formula; symmetry; theory; ΔHf [eV/atom]
TaPtAs2Br2; Pm, #6; PBE+D3(BJ); -0.3